Computed values

* La<sub>4</sub>Pd<sub>2</sub>Zn<sub>2</sub>BC [I4/mmm], ε_[100] = +2.4%, uniaxial: DFT-r2SCAN (remark: without LO-TO splitting) highest phonon wavenumber at q = 0 (without LO–TO splitting) 804 cm^-1